First-principles data

- diamond(111), with one H on each top C atom, Si atom (in C3H9Si; bonded to 3 C, and to C of the surface) of the adsorbed product of the step C-H* + SiMe3(NMe2) → C-SiMe3* + HNMe2, coverage 1.14 per nm²: HSE06 ΔSCF on r²SCAN+rVV10 geometries (remark: its lab check passed, but had no case like this; the product may have lower forms) Si 2p3/2 core ionization energy (relative to the vacuum level of the surface with no adsorbate, calibrated using one experimental peak) 104.50 eV